Computed values

r2SCAN gives Cd_Al in luzonite-type Ga0.75Al0.25As (alloy with ordered site occupancies) a number of unpaired electrons per defect of charge 0 of 1, a number of unpaired electrons per defect of charge -1 of 0.0 and a Cd local moment for q = 0 (PAW sphere) of 0.03 μ_B. r2SCAN predicts that Ti_i in ordered Mg0.125Zn0.875Se in F-43m, no. 216 (alloy with ordered site occupancies) (remark: the spin is unsure; a lower state may be missing) has a number of unpaired electrons per defect of charge +4 of 0.0, a number of unpaired electrons per defect of charge +3 of 1, a number of unpaired electrons per defect of charge +2 of 2, a number of unpaired electrons per defect of charge +1 of 3, a Ti local moment for q = +3 (PAW sphere) of 0.88 μ_B and a Ti local moment for q = +2 (PAW sphere) of 1.54 μ_B. r2SCAN gives Ar_i in C-type dysprosium(III) oxide (remark: the spin is unsure; a lower state may be missing; 4f moments left out) a number of unpaired electrons per defect of charge 0 of 0.0, a number of unpaired electrons per defect of charge -1 of 1 and an Ar local moment for q = -1 (PAW sphere) of 0.00 μ_B. r2SCAN gives K_Zr in antiferroelectric lead zirconium oxide (remark: a lower state may be missing) a number of unpaired electrons per defect of charge 0 of 1. r²SCAN+rVV10 gives Mo_i in BiSbTe3 in P2/m, no. 10 (alloy with ordered site occupancies) (remark: the spin is unsure; a lower state may be missing) a number of unpaired electrons per defect of charge +3 of 3, a number of unpaired electrons per defect of charge +1 of 1, a number of unpaired electrons per defect of charge 0 of 0.0, a Mo local moment for q = +3 (PAW sphere) of 2.38 μ_B and a Mo local moment for q = +1 (PAW sphere) of 0.99 μ_B. r2SCAN predicts that As on Al's site in GaAl3P4 in P-43m (an ordered alloy) has a number of unpaired electrons per defect of charge +2 of 0.0, a number of unpaired electrons per defect of charge +1 of 1, a number of unpaired electrons per defect of charge 0 of 0.0 and an As local moment for q = +1 (PAW sphere) of 0.08 μ_B. r2SCAN gives interstitial Pt in zinc-blende GaP in F-43m (remark: the spin is unsure; a lower state may be missing) a number of unpaired electrons per defect of charge +2 of 0.0, a number of unpaired electrons per defect of charge +1 of 1, a number of unpaired electrons per defect of charge 0 of 0.0 and a Pt local moment for q = +1 (PAW sphere) of 0.18 μ_B. r2SCAN predicts that Ag_i in B-niobia in C2/c, no. 15 (remark: the spin is unsure; a lower state may be missing) has a number of unpaired electrons per defect of charge +5 of 0.0, a number of unpaired electrons per defect of charge +4 of 1, a number of unpaired electrons per defect of charge +2 of 1, a number of unpaired electrons per defect of charge +1 of 0.0, an Ag local moment for q = +4 (PAW sphere) of 0.28 μ_B and an Ag local moment for q = +2 (PAW sphere) of 0.42 μ_B. r²SCAN+rVV10 gives Rh_Ge in cristobalite-like germanium(IV) selenide in I-42d, no. 122 (remark: the spin is unsure) a number of unpaired electrons per defect of charge +1 of 0.0, a number of unpaired electrons per defect of charge 0 of 1, a number of unpaired electrons per defect of charge -3 of 0.0 and a Rh local moment for q = 0 (PAW sphere) of 0.41 μ_B. r2SCAN predicts that Pd_Ta in tritantalum pentanitride (Ta3N5) in Cmcm, no. 63 (Wyckoff 4c, CN = 6 (N), d_avg = 2.08 Å) (remark: the spin is unsure) has a number of unpaired electrons per defect of charge +3 of 0.0. r2SCAN predicts that Pd_i in dizinc stannate (Zn2SnO4) in P4122, no. 91 (remark: the spin is unsure; a lower state may be missing) has a number of unpaired electrons per defect of charge +4 of 0.0, a number of unpaired electrons per defect of charge +3 of 1, a number of unpaired electrons per defect of charge +1 of 1, a number of unpaired electrons per defect of charge 0 of 0.0, a Pd local moment for q = +3 (PAW sphere) of 0.63 μ_B and a Pd local moment for q = +1 (PAW sphere) of 0.62 μ_B.